At the PET-MAD-S 1.6 (machine-learned potential) level, ScAl$_{4}$N$_{5}$ in I4/m (remark: without LO-TO splitting) shows a top optical phonon of 740 cm-1.
According to r2SCAN, In$_{3}$GaAsSb$_{3}$ in Pm (remark: without LO-TO splitting) has a top optical phonon of 207 cm-1.
At the EAM (force field) level, Cu$_{3}$Ni$_{2}$ in C2/m (with the lattice vectors of Mo$_{3}$Ni$_{2}$) (remark: without LO-TO splitting) shows a top optical phonon of 175 cm-1.
According to PBEsol, TiCr$_{3}$Al$_{2}$ in P4/mmm (remark: without LO-TO splitting) has a top optical phonon of 328 cm-1.